Calculated properties

ordered In0.75Ga0.25Te0.5S0.5 (Pm); DFT (r2SCAN) (remark: doubtful: it includes the strain energy of another functional's geometry); energy relative to the composition-weighted average of Ga2TeS and In2TeS in their R3m forms: 36.45 meV per atom